First-principles data

HfPtNiAl [F-43m, no. 216]
functional: SevenNet-l3i5 (machine-learned potential)
minimum optical phonon frequency ω_min at the Γ point (imaginary modes negative): -75.30 cm⁻¹

In4NP2Bi [P3m1, no. 156]
functional: DFT-HSE06
minimum optical phonon frequency ω_min at the Γ point (imaginary modes negative): 24.36 cm⁻¹